First-principles data

Q: What does r2SCAN+rVV10 give for AlN(10-10), with one F on each top Al and one H on each top N, after replacing 3.2 N per nm² by 3 F each (0.93 nm² cell) (remark: a rebuilt layer, which a real surface needn't reach; from a provisional projection)?
A: The F-Al ICOHP (avg.), added F attached to 2 Al is -5.06 eV and the avg. F-Al bond order from ICOBI, added F on 2 Al is 0.38.

Task: estimate the r2SCAN+rVV10 result for F adsorbed on clean Al(100), coverage 6.3 nm⁻² (1.27 nm² surface cell) (remark: a rebuilt layer, which a real surface needn't reach; from a provisional projection).
Answer: F-Al ICOHP (avg.), added F attached to 2 Al -4.92 eV and avg. F-Al bond order from ICOBI, added F on 2 Al 0.37

Q: What does r2SCAN+rVV10 give for HF-covered hydroxylated α-Al2O3(0001) (bridging OH 15.3 nm⁻², HF 4.4 nm⁻²) (1.37 nm² surface cell) (remark: a rebuilt layer, which a real surface needn't reach; from a provisional projection)?
A: The F-Al ICOHP (avg.), added F attached to 2 Al is -4.91 eV and the avg. F-Al bond order from ICOBI, added F on 2 Al is 0.34.